First-principles data

With r2SCAN+rVV10, we obtain for CsAmPS4 [P21/m] a formation energy of -1.31 eV/atom. With r2SCAN+rVV10, we obtain for BaHgPaCl6 (barium mercury protactinium chloride) [P-31c] a nearest neighbours (Pa–Cl) of 2.65 Å, a nearest neighbours (Ba–Cl) of 3.09 Å and a nearest neighbours (Hg–Cl) of 3.46 Å. With r2SCAN meta-GGA, we obtain for intermetallic FeRh5Pt4 [P4/mmm] a sizes of spin moments (with spin-orbit coupling, Fe) of 3.22 μB. Measurements on LaRhO3 (Pnma) find a band gap of 1.6 eV and a band gap of 1.35 eV. With GW (G0W0 from r2SCAN), we obtain for LaRhO3 (lanthanum rhodium oxide) [Pnma] a theoretical least direct gap of 1.61 eV, a quasiparticle weight at valence top of 0.70, a quasiparticle weight at conduction bottom of 0.71, a theoretical band gap with spin-orbit coupling of 1.61 eV and a theoretical least direct gap with spin-orbit coupling of 1.61 eV. Calculations on Ba2FeTiO6 (barium iron titanium oxide) [Fm-3m] with r2SCAN+U shifted to the HSE06 gap yield a refractive index at long wavelengths of 2.74, an electronic permittivity of 7.51, a refractive index at 589 nm of 3.85, an onset of direct absorption at 1 per μm of 1.89 eV, a theoretical onset above band gap of 0.28 eV and an onset of direct absorption at 10 per μm of 1.94 eV. Calculations on Pt9Ga2Sb (platinum gallium antimonide) [P4/mmm] with r2SCAN meta-GGA yield an electrons per atom (filled shells, Sb 5s) of 1.7, a band centre from the Fermi level (filled shells, Sb 5s) of -10.36 eV, an electrons per atom (filled shells, Sb 5p) of 3.0 and a band centre from the Fermi level (filled shells, Sb 5p) of -6.15 eV. Calculations on intermetallic Sc5NbRu6 [Immm] with r2SCAN meta-GGA yield an elastic constant (C11) of 264 GPa, an elastic constant (C12) of 95.7 GPa, an elastic constant (C13) of 144 GPa, an elastic constant (C22) of 305 GPa, an elastic constant (C23) of 97.8 GPa and an elastic constant (C33) of 265 GPa. With r2SCAN meta-GGA, we obtain for BaIrSnGe2 (barium iridium tin germanide) [I4mm] a mean Bader basin volume (Ba) of 24.9 Å³, a mean Bader basin volume (Ir) of 24.9 Å³, a mean Bader basin volume (Sn) of 24.9 Å³ and a mean Bader basin volume (Ge) of 20.2 Å³. With r2SCAN meta-GGA, we obtain for Ra2CrN3 (radium chromium nitride) [P-1] a mean Bader charge (Ra) of 1.47 e, a mean Bader charge (Cr) of 1.59 e and a mean Bader charge (N) of -1.51 e. With r2SCAN + spin-orbit coupling, we obtain for C15H15N5O2 [P-1] a r2SCAN gap with the coupling of 1.52 eV. With r2SCAN+rVV10, we obtain for MnTiS4 (manganese titanium sulfide) [P2/m] a bulk over shear modulus of 1.43, a longitudinal sound speed of 4.69 km/s, a transverse sound speed of 2.82 km/s, a mean sound speed of 3.12 km/s, a Debye temperature of 349 K and a minimum lattice thermal conductivity of 0.81 W/(m K). Calculations on (NH4)2Cd3(SO4)3(OH)2·2H2O [Cmc21] with r2SCAN+rVV10 shifted to the HSE06 gap yield a refractive index at long wavelengths of 1.62, an electronic permittivity of 2.62, a refractive index at 589 nm of 1.63, a birefringence at long wavelengths of 0.010, a birefringence at 589 nm of 0.011 and a Abbe number of 69. Calculations on intermetallic Zn5Ga3 [Cmmm] with r2SCAN meta-GGA yield an interband ε2 (0.5 eV) of 92, an interband ε2 (0.75 eV) of 37, an interband ε2 (1 eV) of 20, an interband ε2 (1.25 eV) of 25, an interband ε2 (1.5 eV) of 18 and an interband ε2 (2 eV) of 27. With r2SCAN+rVV10, we obtain for Pt(NH3)4Cl2 [I4/mmm] an electron effective mass of 0.60 m_e. Calculations on C20H34N4O8Pd [P-1] with r2SCAN+rVV10 yield an electron density of states mass of 19 m_e, an effective density of conduction states at 300 K of 2e+21 per cm³, a distance to the next conduction band of 1.01 eV, a hole density of states mass of 18 m_e, an effective density of valence states at 300 K of 1.9e+21 per cm³ and a distance to the next valence band of 0.24 eV. With r2SCAN+rVV10, we obtain for C18H16 [C2/c] a formation energy of -0.02 eV/atom. Calculations on intermetallic Ta5VRu6 [Immm] with r2SCAN meta-GGA yield a nearest neighbours (Ta–Ru) of 2.62 Å and a nearest neighbours (V–Ru) of 2.79 Å. Calculations on KScSnF6 (potassium scandium tin fluoride) [P3] with r2SCAN meta-GGA yield a volume of 16.0 Å³/atom. With r2SCAN+rVV10, we obtain for C14H18Fe [P-1] a mean Bader charge (Fe) of 0.77 e, a mean Bader charge (C) of -0.07 e and a mean Bader charge (H) of 0.01 e. Calculations on intermetallic BaPdPtGa [R3m] with r2SCAN meta-GGA yield a reflectance (450 nm) of 43 %, a reflectance (550 nm) of 47 %, a reflectance (633 nm) of 53 % and a reflectance (650 nm) of 54 %. With r2SCAN+U, we obtain for CeMo2SbO9 [C2/c] a gap slope with pressure of -124 meV/GPa, a theoretical gap slope with log volume of 5.31 eV, a theoretical least direct gap slope with log volume of 5.26 eV, a log moment slope with log volume of -0.05 and a hydrostatic bulk modulus of 42.8 GPa. With r2SCAN+U, we obtain for MgMn3(P2O7)2 [P21/c] an effective density of valence states at 300 K of 2.2e+21 per cm³, a distance to the next valence band of its spin of 0.00 eV and a distance to the valence top of the other spin of 0.29 eV. With r2SCAN+rVV10, we obtain for WMo2Te2S4 [P3m1] a nearest neighbours (Mo–S) of 2.43 Å, a nearest neighbours (W–S) of 2.43 Å and a nearest neighbours (Mo–Te) of 2.68 Å. Calculations on intermetallic Ca3PdPt [P21/c] with r2SCAN meta-GGA yield a states at Fermi level with spin-orbit coupling of 0.37 per eV per atom.